DFT results

SnGe (C2/m), at a pressure of 2 GPa
functional: HSE12
remark: doubtful
calculated min. direct gap: 0.442 eV

NaMg2AlS4 (I-42m), +2.4% biaxial strain in the (100) plane, other dimensions held
functional: DSH
calculated min. direct gap: 5.351 eV

Cs2ThCl4IBr (Cm)
functional: DD-PBE0
calculated min. direct gap: 6.880 eV

Ba<sub>2</sub>CdF<sub>6</sub> (P-3m1), lattice fixed to that of Ba<sub>2</sub>MgF<sub>6</sub>
functional: HSE06 hybrid DFT
calculated min. direct gap: 7.612 eV

RbMgInBr<sub>6</sub> (P312)
functional: B3PW91
calculated min. direct gap: 4.336 eV

Li<sub>3</sub>NbS<sub>3</sub>Te (R3m), (0001) plane strained biaxially by +2%
functional: r2SCAN meta-GGA
calculated min. direct gap: 2.771 eV

HgZn<sub>3</sub>S<sub>2</sub>Se<sub>2</sub> (Pm)
functional: rSCAN
calculated min. direct gap: 1.215 eV

In<sub>4</sub>AlSb<sub>5</sub> (R3m)
functional: GW (G0W0@r2SCAN)
calculated min. direct gap: 0.662 eV